According to rVV10, a Zn dopant on a Ti site (Zn_{Ti}) in 1T-TiS2 (space group P-3m1, trigonal) (substituted fraction x = 1/9) has a mean density of states in a window of roughly ±0.4 eV centred on E_F of 0.341 states/eV per atom.
According to HSEsol, a neutral Co vacancy defect (Vac_{Co}) in Co2Hf3Si4 (cobalt hafnium silicide) (space group C2/m, monoclinic) (27-atom supercell) has a mean density of states in a window of roughly ±0.4 eV centred on E_F of 0.362 states/eV per atom.
According to DFT (PBEsol), a neutral W vacancy defect (Vac_{W}) (site 1 of 3) in TaW7 intermetallic (space group P-4m2, tetragonal) (32-atom supercell) has a mean density of states in a window of roughly ±0.4 eV centred on E_F of 0.637 states/eV per atom.
According to WC, Y6Zn5Sn (space group C2/m) has a mean density of states in a window of roughly ±0.4 eV centred on E_F of 0.769 states/eV per atom.
According to optB88-vdW, a neutral Ga vacancy (4-fold site) in La2Ir4CuGa3 (space group P-4m2) (30-atom cell) has a mean density of states in a window of roughly ±0.4 eV centred on E_F of 0.513 states/eV per atom.
According to HSEsol, FeIr2 intermetallic (space group P-3m1, trigonal) has a mean density of states in a window of roughly ±0.4 eV centred on E_F of 0.713 states/eV per atom, a spin polarization near the Fermi level of -3.11 % and a maximum spin magnetic moment on a single atom of 3.403 μ_B.
At the DFT (PBEsol) level, a neutral Mo vacancy in MoSi3C4 (space group Pmm2) (32-atom cell) shows a mean density of states in a window of roughly ±0.4 eV centred on E_F of 0.283 states/eV per atom.
According to SG4, Zr2InN (space group P63/mmc) has a mean density of states in a window of roughly ±0.4 eV centred on E_F of 0.401 states/eV per atom.
At the r2SCAN meta-GGA level, W substituting for Al in CuAl2O4 (space group Fd-3m) (1 in 16) shows a mean density of states in a window of roughly ±0.4 eV centred on E_F of 0.246 states/eV per atom, a spin polarization near the Fermi level of -97.39 %, a total spin moment m_s of the cell of 5 μ_B and a maximum spin magnetic moment on a single atom of 0.499 μ_B.
At the r2SCAN meta-GGA level, a neutral N vacancy defect (Va_{N}) (site 4 of 4) in V2W3CN4 (space group P3m1, trigonal) (40-atom supercell) shows a mean density of states in a window of roughly ±0.4 eV centred on E_F of 0.294 states/eV per atom.
At the r2SCAN meta-GGA level, IrZnGa4 intermetallic (space group I4/mcm, tetragonal) shows a mean density of states in a window of roughly ±0.4 eV centred on E_F of 0.400 states/eV per atom.
According to r2SCAN meta-GGA, a neutral Ir vacancy defect (Vac_{Ir}) in HfZrMoIr intermetallic (space group F-43m, cubic) (32-atom supercell) has a mean density of states in a window of roughly ±0.4 eV centred on E_F of 0.861 states/eV per atom.
At the r2SCAN meta-GGA level, a neutral Li interstitial in SiSn (space group Fmmm) (48-atom cell) shows a mean density of states in a window of roughly ±0.4 eV centred on E_F of 0.169 states/eV per atom.
According to DFT (PBEsol), Ti3Ni4Ge2Sn2 (space group Immm, orthorhombic) has a mean density of states in a window of roughly ±0.4 eV centred on E_F of 0.725 states/eV per atom.
At the DFT-LDA level, CaAs (calcium arsenide) (space group P-62m, hexagonal) shows a mean density of states in a window of roughly ±0.4 eV centred on E_F of 0.137 states/eV per atom.
According to rev-vdW-DF2, Hf8C3N3S2 (space group P-3m1, trigonal) has a mean density of states in a window of roughly ±0.4 eV centred on E_F of 0.289 states/eV per atom.
According to DFT-LDA, a Nb dopant on a Sn site (Nb_{Sn}) in CoSn2 intermetallic (space group I4/mcm, tetragonal) (dopant: Nb, 25%) has a mean density of states in a window of roughly ±0.4 eV centred on E_F of 0.742 states/eV per atom.
According to BEEF-vdW, a Ba dopant on a Sr site (Ba_{Sr}) in Sr2Ag4GaSn3 intermetallic (space group C222, orthorhombic) (substituted fraction x = 1/6) has a mean density of states in a window of roughly ±0.4 eV centred on E_F of 0.507 states/eV per atom.
According to HSE06 hybrid DFT, Sc2LiGa2 intermetallic (space group P4/mbm, tetragonal) has a mean density of states in a window of roughly ±0.4 eV centred on E_F of 0.561 states/eV per atom.
At the DFT (PBEsol) level, Cu substituting for Cr in Cr6AlP (space group Pm-3) (1 in 24) shows a mean density of states in a window of roughly ±0.4 eV centred on E_F of 0.740 states/eV per atom.
According to r2SCAN meta-GGA, BaAuGe (barium gold germanide) (space group P63/mmc, hexagonal) has a mean density of states in a window of roughly ±0.4 eV centred on E_F of 0.701 states/eV per atom.
According to r2SCAN meta-GGA, a neutral Ge-on-Ga antisite (site 3 of 3) in Sr2ZnGa4Ge3 (space group P-4m2) (30-atom cell) has a mean density of states in a window of roughly ±0.4 eV centred on E_F of 0.255 states/eV per atom.
At the HSE06 hybrid DFT level, a neutral Ni vacancy defect (Vac_{Ni}) in MgNiIn5 intermetallic (space group P4/mmm, tetragonal) (28-atom supercell) shows a mean density of states in a window of roughly ±0.4 eV centred on E_F of 0.357 states/eV per atom.
According to HSE06 hybrid DFT, a Ga dopant on a Ge site (Ga_{Ge}) (next to 4 Ni, 1 Pd and 4 Pt) in PdPtNi2Ge2 (palladium platinum nickel germanide) (space group P4mm, tetragonal) (substituted fraction x = 1/8) has a mean density of states in a window of roughly ±0.4 eV centred on E_F of 0.121 states/eV per atom.
At the r2SCAN meta-GGA level, Mo2Re2S5Te3 (space group Pm, monoclinic) shows a mean density of states in a window of roughly ±0.4 eV centred on E_F of 0.398 states/eV per atom.
According to OFR2, a Sc dopant on an Al site (Sc_{Al}) in gamma-TiAl (space group P4/mmm, tetragonal) (substituted fraction x = 1/16) has a mean density of states in a window of roughly ±0.4 eV centred on E_F of 0.926 states/eV per atom.
At the DFT (PBEsol) level, a neutral Cs vacancy defect (Vac_{Cs}) (4-fold site) in Cs3OsO4 (cesium osmium oxide) (space group I4/mmm, tetragonal) (32-atom supercell) shows a mean density of states in a window of roughly ±0.4 eV centred on E_F of 0.527 states/eV per atom, a spin polarization near the Fermi level of 38.35 %, a total spin moment m_s of the cell of 2.992 μ_B and a maximum spin magnetic moment on a single atom of 0.408 μ_B.
According to r2SCAN meta-GGA, an I dopant on a Te site (I_{Te}) (4-fold site) in Rh3Te8 (rhodium telluride) (space group R-3, rhombohedral) (substituted fraction x = 1/24) has a mean density of states in a window of roughly ±0.4 eV centred on E_F of 0.300 states/eV per atom.
At the HSE06 hybrid DFT level, a neutral Sn vacancy defect (Vac_{Sn}) in Mg4Au2Sn intermetallic (space group R-3m, rhombohedral) (28-atom supercell) shows a mean density of states in a window of roughly ±0.4 eV centred on E_F of 0.306 states/eV per atom.
At the rVV10 level, Pt4S3Se3Te2 (space group Cm, monoclinic) shows a mean density of states in a window of roughly ±0.4 eV centred on E_F of 0.358 states/eV per atom, a G_VRH of 29.87 GPa, an aggregate Young's modulus Y (VRH) of 75.22 GPa and a ν_H of 0.259.
At the r2SCAN meta-GGA level, Hf7TaC6N2 (space group Cm, monoclinic) shows a mean density of states in a window of roughly ±0.4 eV centred on E_F of 0.200 states/eV per atom.
According to DFT (PBEsol), a Cu dopant on an Au site (Cu_{Au}) in Au3Ag7Zn intermetallic (space group P3, trigonal) (substituted fraction x = 1/9) (remark: doubtful) has a mean density of states in a window of roughly ±0.4 eV centred on E_F of 0.250 states/eV per atom.